Computed values

Task: estimate the r²SCAN on r²SCAN+rVV10 geometries result for a surface N atom (bonded to 5 Ta, and to Mo of the adsorbate; 0.5 Å below the adsorbate-free surface's top heavy atom) beside reacted MoF6 (split into F5Mo (on N and Ta) and F (on Ta)) on clean cubic TaN(100) in a distorted geometry (coverage 0.65 × 10¹⁴ cm⁻²) (remark: the thin slab distorts; the surface is metastable, as it has a lower form; other products may be lower).
Answer: initial-state Bader charge of N (no core hole) -1.72 e and QTAIM charge of N in the presence of the core hole, including the hole's charge -1.44 e

Task: estimate the r²SCAN on r²SCAN+rVV10 geometries result for a surface N atom (bonded to H and Al, and to Hf of the adsorbate; accepting an H bond from N; level with the adsorbate-free surface's top heavy atom) beside the adsorbed product of the step N-H* + Hf(NEtMe)4 → N-Hf(NEtMe)3* + HNEtMe on AlN(10-10), with one NH2 on each top Al and one H on each top N (coverage 1.08 per nm²) (remark: the product may have lower forms).
Answer: initial-state Bader charge of N (no core hole) -1.75 e and QTAIM charge of N in the presence of the core hole, including the hole's charge -1.43 e

Task: estimate the r²SCAN on r²SCAN+rVV10 geometries result for an N atom (bonded to 2 C and Si, and to Al of the surface; one of 2 alike) of intact adsorbed SiMe2(NMe2)2 on bare NiAl(110) (coverage 1.08 per nm²).
Answer: initial-state Bader charge of N (no core hole) -1.57 e

Q: What does r²SCAN on r²SCAN+rVV10 geometries give for an N atom (bonded to 2 C and Si, and to Al of the surface) of intact adsorbed SiMe3(NMe2) on a-Al2O3 (7.2 OH/nm²) (coverage 0.90 × 10¹⁴ cm⁻²) (remark: one small patch, and a learned potential made the glass; the surface is metastable, as it has a lower form)?
A: The initial-state Bader charge of N (no core hole) is -1.53 e, the QTAIM charge of N in the presence of the core hole, including the hole's charge is -1.33 e and the ΔN_Bader of the adsorbate (core-hole state minus ground state, overestimates charge transfer) is 0.12.

Task: estimate the r²SCAN on r²SCAN+rVV10 geometries result for an N atom (in C6H18N3Zr; bonded to 2 C and Zr) of the adsorbed product of the step O-H* + Zr(NMe2)4 → O-Zr(NMe2)3* + HNMe2 on ZnO(0001) (wurtzite, hydroxylated, 5.6 bridging OH/nm²) (coverage 0.92 × 10¹⁴ cm⁻²) (remark: the slab has an unscreened polarization field; the product may have lower forms).
Answer: initial-state Bader charge of N (no core hole) -1.29 e, QTAIM charge of N in the presence of the core hole, including the hole's charge -1.22 e and ΔN_Bader of the adsorbate (core-hole state minus ground state, overestimates charge transfer) 0.24

Q: What does r2SCAN meta-GGA give for N on C's site at the single Shockley stacking fault (4,2) on (0001) in SiC in P63mc (6H polytype, Zhdanov numbers counted towards the Si face, charge +1)?
A: The Bader charge of N at the site nearest the fault plane is -2.38 e, the nearest-neighbour distance of N at the site closest to the fault plane is 1.909 angstrom, the Bader charge of N far from the fault is -2.38 e and the N nearest-neighbour distance far from the fault plane is 1.908 angstrom.

Q: What does r²SCAN on r²SCAN+rVV10 geometries give for an N atom (in N2; bonded to N) of reacted N2O (split into N2 (on Ru) and O (on Ru)) on Ru(0001)-(2×2) with 0.25 ML of O in hcp sites (coverage 0.99 × 10¹⁴ cm⁻²) (remark: other products may be lower)?
A: The initial-state Bader charge of N (no core hole) is 0.33 e, the QTAIM charge of N in the presence of the core hole, including the hole's charge is -0.60 e and the ΔN_Bader of the adsorbate (core-hole state minus ground state, overestimates charge transfer) is 0.99.

Q: What does r²SCAN on r²SCAN+rVV10 geometries give for an N atom (bonded to 2 C and Si, and to Zr of the surface) of intact adsorbed SiMe3(NMe2) on monoclinic ZrO2(-111) hydroxylated to 4.5 bridged OH groups/nm² (coverage 0.75 × 10¹⁴ cm⁻²) (remark: a bond of the surface opens)?
A: The initial-state Bader charge of N (no core hole) is -1.49 e, the QTAIM charge of N in the presence of the core hole, including the hole's charge is -1.31 e and the ΔN_Bader of the adsorbate (core-hole state minus ground state, overestimates charge transfer) is 0.13.